Computed values

[LDA] ordered Mg₀.₅Zn₀.₅Pt₃ (Fm-3m): ΔEf = -0.5 eV/atom